Computed values

| Crystal | Symmetry | Case | Functional | Remark | DOS within ~0.2 eV of EF [states/eV per atom] |
|---|---|---|---|---|---|
| Ga3AsSb2 | P3m1, #156 | - | DFT-LDA | doubtful | 0.036 |
| titanium disulfide | P-3m1, #164 | nanosheet, 4 layers | PBE+D3(BJ) | - | 0.158 |
| TiMo | Cmmm, #65 | (010) slab, 9.2 Å film | DFT-LDA | - | 1.033 |
| costibite cobalt antimony sulfide | - | (010) slab, 9.6 Å film | DFT-LDA | doubtful | 0.331 |